DFT results

Task: estimate the PBE+D3(BJ) result for monoclinic Bi2Sb2Se3Te3 (space group No. 8).
Answer: mean interlayer spacing ⟨d⟩ 9.752 angstrom

Task: estimate the MACE-MPA-0+D3(BJ) (machine-learned potential) result for the neutral point defect In_{Sb} in tetragonal In2PSb (space group No. 115) (relative to the pure elements, supercell of 32 atoms).
Answer: formation energy 1.0 eV

Q: What does MACE-MPA-0 (machine-learned potential) give for a neutral O vacancy (site 2 of 6) in InGa3O6 (space group Cm) (30-atom cell, from the pure elements)?
A: The formation energy is 4.6 eV.

Q: What does GGA-PBE give for monoclinic CoAgCu (space group No. 11)?
A: The shortest nearest-neighbor distance is 2.364 angstrom.